Task: estimate the DFT (PBEsol) result for the (110) surface of Al1 Co1 Cu1 Ti1 (space group P4mm, tetragonal) (4.0 Å film).
Answer: surface energy σ 1.8 J/m^2

Task: estimate the MACE-MPA-0 (machine-learned potential) result for the (100) surface of orthorhombic NiSi (space group Pnma, orthorhombic) (10.2 Å film).
Answer: surface energy σ 2.0 J/m^2

Task: estimate the PET-MAD-S 1.6 (machine-learned potential) result for the (11-20) surface of LiAgF2 (space group P63/mmc) (4.4 Å film).
Answer: surface energy σ 0.7 J/m^2

Task: estimate the PET-MAD-S 1.6 (machine-learned potential) result for the (101) surface of Cu1 O1 (space group P42/mmc, tetragonal) (10.1 Å film).
Answer: surface energy σ 0.8 J/m^2

Q: What does DFT (PBE) give for the (101) surface of As2 Fe2 Sr1 (space group I4/mmm, tetragonal) (11.3 Å film) (remark: doubtful)?
A: The surface energy σ is 1.2 J/m^2.

Q: What does DFT (PBEsol) give for the (100) surface of TiAl3-type NbGa3 (9.4 Å film)?
A: The surface energy σ is 1.8 J/m^2.

Q: What does PET-OMat-S (machine-learned potential) give for the (10-10) surface of C1 V2 (space group P-3m1, trigonal) (9.9 Å film)?
A: The surface energy σ is 3.2 J/m^2.

Q: What does DFT (PBE) give for the (110) surface of Hf1 O4 Zr1 (space group I41/a, tetragonal) (7.2 Å film)?
A: The surface energy σ is 0.9 J/m^2.

Q: What does DFT (PBEsol) give for the (11-20) surface of Br3 Cl3 Cs1 K1 Pt1 (space group R3m, rhombohedral) (15.0 Å film) (remark: doubtful: it includes the strain energy of another functional's geometry)?
A: The surface energy σ is 0.1 J/m^2.

Task: estimate the PET-OMAD-S (machine-learned potential) result for the (110) surface of Ge4 Nb1 Ti1 (space group F222, orthorhombic) (6.5 Å film).
Answer: surface energy σ 1.6 J/m^2

Task: estimate the r2SCAN+D3(BJ) result for the (100) surface of Al1 Li2 O4 V1 (space group Pmmn, orthorhombic) (4.0 Å film) (remark: doubtful: it includes the strain energy of another functional's geometry).
Answer: surface energy σ 0.9 J/m^2

Q: What does optB88-vdW give for the (111) surface of face-centered cubic Pd (6.8 Å film) (remark: doubtful: it includes the strain energy of another functional's geometry)?
A: The surface energy σ is 1.6 J/m^2.
As measured, Pd (fcc, Fm-3m) has a mean surface energy of 2.1 J/m².